Calculated properties

Be2MgTe3 in Cc by AFQMC on cohesion (against r2SCAN) => correction by AFQMC to the cohesive energy -0.01 eV per atom